| formula | space group | case | theory | remark | ω_max(Γ) [cm-1] |
|---|---|---|---|---|---|
| B1 ScP | - | - | DFT-r2SCAN | without LO-TO splitting | 301 |
| ScSbSe3 | - | nanosheet | DFT-PBEsol | without LO-TO splitting | 276 |
| Sr3Hf2S7 | I4/mmm | - | PET-OMat-S (machine-learned potential) | without LO-TO splitting | 386 |
| V2Ir5Mn | Amm2 | - | PET-OMat-S (machine-learned potential) | without LO-TO splitting | 233 |
| Fe2Co5Ni5 | C2/m | - | EAM (force field) | without LO-TO splitting | 314 |
| Zn3S2Se | P6_3mc | P = 2 GPa | DFT-PBEsol | without LO-TO splitting | 347 |
| LaCdPO | R-3m | - | SevenNet-0 (machine-learned potential) | without LO-TO splitting | 409 |
| C2N2O6Se2 | C2/c | - | r²SCAN+D3(BJ)-ATM | without LO-TO splitting | 1629 |
| Ni4In3Sn3Sb2 | R3m | - | MACE-MPA-0 (machine-learned potential) | without LO-TO splitting | 171 |
| C24H12 | P2_1/c | P = 3 GPa | PET-OMAD-S+D3(BJ) (machine-learned potential) | without LO-TO splitting | 3152 |
| CI3F3Si | C2/m | - | rVV10 | without LO-TO splitting | 1085 |
| WRhNi2 | P4/mmm | - | DFT-HSE06 | without LO-TO splitting | 239 |